Calculated properties

Crystal  Case  Functional  Remark  Result
a-SiO<sub>2</sub> (4.1 OH/nm²)  C atom (in C8H20HfO4; bonded to 2 H, O and C; C-O 1.41 Å, C-C 1.52 Å; one of 3 alike) of reacted Hf(OEt)4 (split into C6H15HfO3 (on O) and C2H5O (on Si)), coverage 0.34 per nm²  PBEsol ΔSCF on r²SCAN+rVV10 geometries  not checked against measurements; one small patch, and a learned potential made the glass; the surface is metastable, as it has a lower form; other products may be lower  core-level C 1s binding-energy shift (relative to C bonded to 2 H, O and C in gaseous Hf(OEt)4) -0.45 eV
bare α-Al2O3(0001)  C atom (bonded to N and 2 C; C-N 1.35 Å, C-C 1.40 to 1.41 Å) of intact adsorbed benzotriazole, coverage 0.73 per nm²  PBEsol ΔSCF on r²SCAN+rVV10 geometries  not checked against measurements  core-level C 1s binding-energy shift (relative to C bonded to N and 2 C in gaseous benzotriazole, 1.36, 1.39 and 1.41 Å from its heavy neighbours) -0.52 eV
pristine p(2×2)-reconstructed Si(100) with buckled dimers  C atom (bonded to 2 H, O and C; C-O 1.44 Å, C-C 1.51 Å; one of 3 alike) of intact adsorbed Si(OEt)4, coverage 0.85 per nm²  PBEsol ΔSCF on r²SCAN+rVV10 geometries  not checked against measurements; at best metastable, as a reacted form is lower  core-level C 1s binding-energy shift (relative to C bonded to 2 H, O and C in gaseous Si(OEt)4) 0.05 eV
monoclinic HfO<sub>2</sub>(-111) hydroxylated to 2.3 bridged and 2.3 terminal OH groups/nm²  C atom (in C3H9Si; bonded to 3 H and Si; one of 3 alike) of reacted SiMe3Cl (split into C3H9Si (on O) and Cl (on Hf)), coverage 0.76 per nm²  HSE06 ΔSCF on r²SCAN+rVV10 geometries  not checked against measurements; other products may be lower  C 1s XPS chemical shift vs. C bonded to 3 H and one Si in gas-phase TMCS -0.85 eV
bare TiN(100)  C atom (bonded to H and 2 C; one of 3 alike) of intact adsorbed benzaldehyde, coverage 0.86 per nm²  PBEsol ΔSCF on r²SCAN+rVV10 geometries  not checked against measurements  core-level C 1s binding-energy shift (relative to C bonded to H and 2 C in gaseous benzaldehyde, 1.39 and 1.39 Å from its heavy neighbours, after adding the adsorbate-free surface's work function) -3.24 eV
adsorbate-free Mo (110) facet  C atom (bonded to O and Ru, and to 2 Mo of the surface) of intact adsorbed RuCpEt(CO)2, coverage 0.89 per nm²  PBEsol ΔSCF on r²SCAN+rVV10 geometries  not checked against measurements  core-level C 1s binding-energy shift (relative to C bonded to O and Ru in gaseous RuCpEt(CO)2, after adding the adsorbate-free surface's work function) -3.01 eV
Ru(0001), with a full layer of H in fcc hollows  C atom (in C9H24NO3Si, which has no bond to the surface; bonded to 2 H, C and Si) of reacted (3-aminopropyl)triethoxysilane (turned into C9H24NO3Si (with H from the slab, with no bond to the surface)), coverage 0.63 per nm²  r²SCAN ΔSCF on r²SCAN+rVV10 geometries  not checked against measurements; other products may be lower; the hole is probably overscreened in this small cell  core-level C 1s binding-energy shift (relative to C bonded to 2 H, C and Si in gaseous APTES, after adding the adsorbate-free surface's work function) 0.56 eV; final-state (screening) part of the C 1s shift (relative to C bonded to 2 H, C and Si in gaseous APTES, after adding the adsorbate-free surface's work function) -1.31 eV
bare C54-TiSi2(001)  C atom (bonded to 3 H and C) of intact adsorbed C2H6, coverage 0.64 per nm²  RPBE ΔSCF on r²SCAN+rVV10 geometries  not checked against measurements; the thin slab distorts; the surface is metastable, as it has a lower form  C 1s binding energy shift with respect to C bound to 3 H and another C in gaseous C<sub>2</sub>H<sub>6</sub> (adsorbate-free surface's work function added) -1.50 eV
adsorbate-free Ir (111) facet  C atom (in C14H17Ru; bonded to 2 H and C, and to Ir of the surface) of the adsorbed product of the step Ru(EtCp)2 → C14H17Ru* + H* (Ru(EtCp)2 dissociates at a C-H bond of an ethyl's CH3), coverage 0.98 per nm²  r²SCAN ΔSCF on r²SCAN+rVV10 geometries  not checked against measurements; the product may have lower forms  core-level C 1s binding-energy shift (relative to C bonded to 2 H and 2 C in gaseous Ru(EtCp)2, after adding the adsorbate-free surface's work function) -1.77 eV; initial-state part of the C 1s shift (relative to C bonded to 2 H and 2 C in gaseous Ru(EtCp)2, after adding the adsorbate-free surface's work function) 1.25 eV; final-state (screening) part of the C 1s shift (relative to C bonded to 2 H and 2 C in gaseous Ru(EtCp)2, after adding the adsorbate-free surface's work function) -3.02 eV
nitrided SiO<sub>2</sub> on the (0001) and (000-1) faces of 4H-SiC  C atom (bonded to 4 Si at 1.87 to 1.94 Å; 1.4 Å into the 4H-SiC from the interface at the Si face (0001) of 4H-SiC) in a stack  HSE06 ΔSCF  atoms' shifts narrowly missed their lab check; one small model of the interface  C 1s XPS peak shift toward higher binding energy from the average position inside the 4H-SiC 0.05 eV